DFT results

Formula & Symmetry & Case & Theory & Remark & Result \\
\hline
ordered In$_{0.25}$Al$_{0.75}$As$_{0.5}$Sb$_{0.5}$ & R3m & - & PET-OMAD-S (machine-learned potential) & - & volume 27.3 Å³ per atom \\
Ni$_{2}$ReTi$_{3}$ & P4/mmm & +1.5% uniaxial deformation along [100] & MACE-MPA-0 (machine-learned potential) & - & E$_{strained}$ − E$_{unstrained}$ 1.555 meV per atom; σ (uniaxial, tension positive) 2.364 GPa \\
AgF & I4/mmm & - & r2SCAN+rVV10 & - & D(E) averaged from about 0.2 eV below to about 0.2 eV above E$_{F}$ 0.240 states/eV per atom; ⟨v$_{F}$⟩ 2.063 10⁵ m/s \\
InCuAg & I4mm & under biaxial strain of -4.5% in the (100) plane & PET-MAD-S 1.6 (machine-learned potential) & - & min. optical phonon freq. at Γ (imag. as negative) 104.6 1/cm \\
Zr$_{2}$Ti$_{2}$N$_{3}$ & C2/m & - & MACE-MPA-0 (machine-learned potential) & - & Hill-averaged shear modulus G$_{H}$ 99.06 GPa; Young's modulus (Voigt–Reuss–Hill average) 255.6 GPa; Poisson's ratio (Hill) 0.290; polycrystalline longitudinal elastic wave velocity v$_{l}$ 7.358 km s⁻¹; transverse sound velocity v$_{t}$ of the polycrystalline aggregate 4.000 km s⁻¹; θ$_{D}$ from elastic constants 576.1 K \\
Hf$_{3}$TaC$_{4}$ & Pm$\bar{3}$m & - & PBEsol & - & D(E) averaged from about 0.2 eV below to about 0.2 eV above E$_{F}$ 0.194 states/eV per atom; Hill-averaged shear modulus G$_{H}$ 212.1 GPa; Young's modulus (Voigt–Reuss–Hill average) 505.8 GPa; single-crystal elastic constant C11 603.1 GPa; single-crystal elastic constant C12 109.7 GPa; single-crystal elastic constant C44 191.7 GPa \\
Zn$_{4}$BeSeTe$_{4}$ & Imm2 & under biaxial strain of -1.5% in the (001) plane & PET-OMAD-S+D3(BJ) (machine-learned potential) & - & E$_{strained}$ − E$_{unstrained}$ 2.662 meV per atom; mean in-plane stress σ$_{∥}$ (positive = tensile) -1.163 GPa \\
Sr$_{2}$LiAsO & P4/mmm & - & PBEsol & without LO-TO splitting & maximum zone-center phonon frequency (no LO-TO splitting) 327 1/cm \\
B$_{7}$NP$_{6}$ & I$\bar{4}$m2 & -3.6% uniaxial deformation along [001] & r2SCAN & - & E$_{strained}$ − E$_{unstrained}$ 15.87 meV per atom; σ (uniaxial, tension positive) -12.75 GPa \\
ordered AgFeSe$_{0.5}$Te$_{1.5}$ & C2 & - & HSE06 & not the ground state & D(E) averaged from about 0.2 eV below to about 0.2 eV above E$_{F}$ 0.395 states/eV per atom; spin polarisation in the vicinity of the Fermi level 38.08 %; largest on-site spin moment 3.729 μB \\
ScRuNiIn & F-43m & - & PBEsol & - & K$_{0}$ 155 GPa \\
ordered Au$_{2}$ZrSe$_{1.5}$S$_{1.5}$ & Cm & - & PBEsol0+SOC & - & calculated minimum vertical band gap 1.824 eV \\